Au4Pd3Hf2 (space group C2/m), +2.4% axial strain in the [010] direction | r2SCAN meta-GGA | largest Pd–ligand distance in the first coordination shell: 2.961 Å | strain averaged over the two transverse directions: -0.957 %
Mn2Ni4PtPd (space group Pmmm) | r2SCAN meta-GGA | largest Pd–ligand distance in the first coordination shell: 2.608 Å